compound & space group & case & theory & remark & result \\
\hline
LaTa₂Ir₂ & #139 & Au incorporated on the Ir sublattice, 1 of 10 replaced & optB88-vdW & - & mean density of states in a window of roughly ±0.4 eV centred on E_F 0.687 states/eV per atom \\
Hf₃Ta₃NbC₇ & #1 & Cl incorporated on the C sublattice (site 4 of 7), 1 of 14 replaced & r²SCAN+SOC & - & mean density of states in a window of roughly ±0.4 eV centred on E_F 0.282 states/eV per atom \\
TiWMoAl₉ & #42 & neutral Al vacancy (next to 8 Al, 2 Mo and 2 Ti), 36-atom simulation cell & r²SCAN+SOC & - & mean density of states in a window of roughly ±0.4 eV centred on E_F 0.243 states/eV per atom \\
Mo₃Ru₂Ni & #187 & neutral Ru vacancy, 54-atom simulation cell & MS-B86bl & - & mean density of states in a window of roughly ±0.4 eV centred on E_F 0.907 states/eV per atom \\
CaMg₅InGa & #15 & - & HISS & - & mean density of states in a window of roughly ±0.4 eV centred on E_F 0.268 states/eV per atom \\
In₃GeO₆ & #36 & - & HSE & - & mean density of states in a window of roughly ±0.4 eV centred on E_F 0.092 states/eV per atom \\
BaSr₂Cu & #160 & La incorporated on the Sr sublattice (site 2 of 2), 1 of 14 replaced & DFT-LDA & - & mean density of states in a window of roughly ±0.4 eV centred on E_F 1.123 states/eV per atom \\
Nb₂RhCo₂ & #127 & - & rev-vdW-DF2 & - & mean density of states in a window of roughly ±0.4 eV centred on E_F 0.884 states/eV per atom \\
Ba4Zn3Ge & Pmm2 & - & HSE & - & mean density of states in a window of roughly ±0.4 eV centred on E_F 0.763 states/eV per atom \\
Fe₂Co₃Ge & #164 & neutral Co vacancy (next to 5 Fe and 3 Ge), 36-atom simulation cell & r²SCAN & doubtful & mean density of states in a window of roughly ±0.4 eV centred on E_F 0.261 states/eV per atom; spin polarization ratio near the Fermi energy 10.31 % \\
Nb₄N₅ & #87 & In incorporated on the Nb sublattice, 1 of 16 replaced & AM05 & - & mean density of states in a window of roughly ±0.4 eV centred on E_F 0.225 states/eV per atom \\
Ti₁₀PtSb₅ & #97 & neutral Ti-on-Sb antisite (next to 10 Ti), 32-atom simulation cell & r²SCAN+D3(BJ)-ATM+SOC & - & mean density of states in a window of roughly ±0.4 eV centred on E_F 0.894 states/eV per atom \\
Ca₂Ag₄ZnGa₃ & #21 & Ge incorporated on the Ga sublattice (4-fold site), 1 of 9 replaced & GGA-PBEsol & - & mean density of states in a window of roughly ±0.4 eV centred on E_F 0.457 states/eV per atom \\
YNb₂Al₄ & #139 & W incorporated on the Nb sublattice, 1 of 8 replaced & rev-vdW-DF2 & - & mean density of states in a window of roughly ±0.4 eV centred on E_F 0.545 states/eV per atom \\
BaIrRhB₂ & #119 & - & r²SCAN-L & - & mean density of states in a window of roughly ±0.4 eV centred on E_F 0.269 states/eV per atom \\
LaAuGa₂Al₄ & #123 & Cd incorporated on the Ga sublattice, 1 of 8 replaced & WC & - & mean density of states in a window of roughly ±0.4 eV centred on E_F 0.263 states/eV per atom \\
V₃B₂ & #127 & Li incorporated on the vanadium sublattice (12-fold site), 1 of 18 replaced & GGA-PBEsol & - & mean density of states in a window of roughly ±0.4 eV centred on E_F 0.447 states/eV per atom \\
6H-BaFeO3 & P63/mmc & Y substituting for Ba (site 2 of 2), 1 in 6 & r²SCAN+rVV10 & - & mean density of states in a window of roughly ±0.4 eV centred on E_F 0.203 states/eV per atom; spin polarization ratio near the Fermi energy -75.36 %; net spin magnetisation per cell 21 μ_B; highest spin magnetic moment among all atomic sites 3.808 μ_B \\
ordered HfS₀.₇₅Se₀.₇₅Te₀.₅ & #1 & - & v2-sregTM & - & mean density of states in a window of roughly ±0.4 eV centred on E_F 0.166 states/eV per atom \\
Mg₃Pt₁₂Ag & #123 & neutral Pt vacancy (site 1 of 5), 32-atom simulation cell & HISS & - & mean density of states in a window of roughly ±0.4 eV centred on E_F 0.570 states/eV per atom \\
PtPd3Cu3 & R-3 & neutral Pd vacancy, 28-atom cell & r²SCAN & - & mean density of states in a window of roughly ±0.4 eV centred on E_F 0.852 states/eV per atom \\
Ba₂Al & #139 & Zn incorporated on the Al sublattice, 1 of 9 replaced & HSE & - & mean density of states in a window of roughly ±0.4 eV centred on E_F 0.727 states/eV per atom \\
RhPt₈Pd₂ & #12 & - & GGA-PBEsol & - & mean density of states in a window of roughly ±0.4 eV centred on E_F 1.542 states/eV per atom \\
Hf2ZrNi4Si4 & C2/m & neutral Si vacancy (6-fold site), 33-atom cell & r²SCAN & doubtful: a label or description may not fit the structure that was computed & mean density of states in a window of roughly ±0.4 eV centred on E_F 0.419 states/eV per atom \\
W₆Mo & #69 & - & r²SCAN & - & mean density of states in a window of roughly ±0.4 eV centred on E_F 0.470 states/eV per atom \\
CoPd5 & R32 & Fe substituting for Co, 1 in 4 & r²SCAN & - & mean density of states in a window of roughly ±0.4 eV centred on E_F 1.050 states/eV per atom; spin polarization ratio near the Fermi energy -36.10 %; net spin magnetisation per cell 15.95 μ_B; highest spin magnetic moment among all atomic sites 3.627 μ_B \\
Nb₃Mo₅ & #229 & - & DFT-LDA & - & mean density of states in a window of roughly ±0.4 eV centred on E_F 0.579 states/eV per atom \\
V2AuS4 & Imm2 & - & HSE & - & mean density of states in a window of roughly ±0.4 eV centred on E_F 0.479 states/eV per atom \\
InAuAs₂ & #12 & - & HSE & - & mean density of states in a window of roughly ±0.4 eV centred on E_F 0.202 states/eV per atom \\
Ta5Mo3 & Pmm2 & - & r²SCAN & - & mean density of states in a window of roughly ±0.4 eV centred on E_F 0.867 states/eV per atom \\
Ag12Ga3Sn & P4/mmm & Pb substituting for Ga (site 2 of 2), 1 in 6 & optB86b-vdW & - & mean density of states in a window of roughly ±0.4 eV centred on E_F 0.318 states/eV per atom \\
Ti₄Pt₃ & #148 & - & r²SCAN+SOC & - & mean density of states in a window of roughly ±0.4 eV centred on E_F 0.927 states/eV per atom \\